{"formula": "clean (-111) face of HfO2 in the monoclinic phase", "case": "surface Hf atom (bonded to 6 O, and to O of the adsorbate; 1.1 Å below the adsorbate-free surface's top heavy atom; one of 3 alike) beside the adsorbed product of the step Ti(OiPr)4 → Ti(OiPr)3* + OiPr*, surface concentration Γ = 0.76 nm⁻²", "xc": "r2SCAN ΔSCF on r2SCAN+rVV10 geometries", "remark": "its lab check passed, but had no case like this; its calibration, in a metal, may not carry over; the product may have lower forms; less sure for a transition metal in a compound", "Hf 4f7/2 BE (vs. E_vac of the adsorbate-free surface, one-point calibration to experiment) [eV]": 21.54}
{"formula": "H-decorated O vacancy near the interface of amorphous HfO2 on amorphous Al2O3", "case": "0.1 Å into the a-Al2O3 from interface 1", "xc": "HISS", "remark": "one site in one model; the defect moves or rebonds away from this site; a lower structure may be missing; the passivant doesn't stay bonded at the defect; not checked against measurements", "energy released on binding a free H atom, with the Fermi level at the valence-band maximum of amorphous HfO2 [eV]": 6.26}